Computed values

| crystal | system | theory | remark | result |
|---|---|---|---|---|
| gaseous FeH2(CO) | name: carbonyldihydridoiron | CCSD(T)//ωB97X-D3(BJ) | not checked against measurements; a ground state's spin is unsure; spin-contaminated | adiabatic electron affinity 1.79 eV |
| gaseous ScH(OH) | name: hydrido(hydroxo)scandium | ωB97M-V//ωB97X-D3(BJ) | not checked against measurements | adiabatic electron affinity 0.60 eV |
| gaseous Ir(dmae)2 | name: bis(2-dimethylaminoethoxo)iridium | PBE0-D3(BJ)//ωB97X-D3(BJ) | not checked against measurements; more diffuse functions might bind the anion more; the ion is at best metastable | adiabatic electron affinity -0.16 eV; anion vertical detachment energy 0.12 eV |
| gaseous Mn(OAc)2 | name: bis(acetato)manganese | B2GP-PLYP-D3(BJ)//ωB97X-D3(BJ) | not checked against measurements; a ground state's spin is unsure | adiabatic electron affinity 0.30 eV; anion vertical detachment energy 1.44 eV |
| gaseous ZrCpCl2 | name: dichloro(cyclopentadienyl)zirconium | B2GP-PLYP-D3(BJ)//ωB97X-D3(BJ) | not checked against measurements; a ground state's spin is unsure | adiabatic electron affinity 0.85 eV; anion vertical detachment energy 1.09 eV |
| gaseous TiCl2(OSiMe3) | name: dichloro(trimethylsiloxo)titanium | ωB97M-V//ωB97X-D3(BJ) | not checked against measurements | adiabatic electron affinity 1.55 eV |
| gaseous NF2CF2 | - | ωB97M-V//ωB97X-D3(BJ) | not checked against measurements | adiabatic electron affinity (the anion is rearranged) 5.34 eV |
| gaseous Al2Cl6 | name: aluminium trichloride dimer | B2GP-PLYP-D3(BJ)//ωB97X-D3(BJ) | not checked against measurements | adiabatic electron affinity (the anion is rearranged) 1.60 eV; anion vertical detachment energy (the anion is rearranged) 4.93 eV |
| gaseous TaF4(NHMe2) | name: (dimethylamine)tetrafluorotantalum | ωB97M-V//ωB97X-D3(BJ) | not checked against measurements | adiabatic electron affinity (the anion is in loosely held pieces) 1.03 eV |
| gaseous SOF | name: fluorooxosulfur | ωB97M-V//ωB97X-D3(BJ) | - | adiabatic electron affinity 1.33 eV |
| gaseous SiMe2(StBu) | name: (tert-butanethiolato)dimethylsilicon | ωB97M-V//ωB97X-D3(BJ) | not checked against measurements | adiabatic electron affinity 1.49 eV |
| gaseous C4H2F3 (SMILES F[C]1C=CC1(F)F) | - | ωB97M-V//ωB97X-D3(BJ) | not checked against measurements | adiabatic electron affinity 1.12 eV |
| gaseous MoCpH(CO) | name: carbonyl(cyclopentadienyl)hydridomolybdenum | ωB97M-V//ωB97X-D3(BJ) | not checked against measurements; a ground state's spin is unsure | adiabatic electron affinity 1.27 eV; anion vertical detachment energy 1.68 eV |
| gaseous NbCl4(CO) | name: carbonyltetrachloroniobium | ωB97M-V//ωB97X-D3(BJ) | not checked against measurements | adiabatic electron affinity 3.05 eV |
| gaseous GeMe2(NHMe) | name: dimethyl(methylamido)germanium | ωB97M-V//ωB97X-D3(BJ) | not checked against measurements | adiabatic electron affinity 1.27 eV |
| gaseous NbO(OH) | name: hydroxooxoniobium | PBE0-D3(BJ)//ωB97X-D3(BJ) | not checked against measurements; a ground state's spin is unsure | adiabatic electron affinity 1.10 eV; anion vertical detachment energy 1.31 eV |
| gaseous CF2=CH | name: 2,2-difluorovinyl radical | B2GP-PLYP-D3(BJ)//ωB97X-D3(BJ) | - | adiabatic electron affinity 1.87 eV |
| gaseous SbFBr | name: bromofluoroantimony | r2SCAN-D4//ωB97X-D3(BJ) | not checked against measurements; a ground state's spin is unsure | adiabatic electron affinity 1.57 eV; anion vertical detachment energy 1.65 eV |
| gaseous B(tBu)Cl | name: (tert-butyl)chloroboron | ωB97M-V//ωB97X-D3(BJ) | not checked against measurements | adiabatic electron affinity 0.78 eV |
| gaseous Se(NHMe)2 | name: bis(methylamido)selenium | r2SCAN-D4//ωB97X-D3(BJ) | not checked against measurements; the ion is at best metastable | adiabatic electron affinity (the anion is in loosely held pieces) -0.10 eV; anion vertical detachment energy (the anion is in loosely held pieces) 1.98 eV |
| gaseous Si(iPr)F3 | name: trifluoro(isopropyl)silane | r2SCAN-D4//ωB97X-D3(BJ) | this method's mean absolute error is over its lab check's limit; the ion is at best metastable; a dipole-bound anion wouldn't show in this basis | adiabatic electron affinity -0.71 eV |
| gaseous ZnS | name: zinc monosulfide | PBE0-D3(BJ)//ωB97X-D3(BJ) | this method's mean absolute error is over its lab check's limit | adiabatic electron affinity 2.38 eV |
| gaseous SiMe | name: methylsilicon | r2SCAN-D4//ωB97X-D3(BJ) | this method's mean absolute error is over its lab check's limit | adiabatic electron affinity 1.00 eV |
| gaseous InCl(OCH2CF3) | name: chloro(2,2,2-trifluoroethoxo)indium | ωB97M-V//ωB97X-D3(BJ) | not checked against measurements | adiabatic electron affinity 3.38 eV |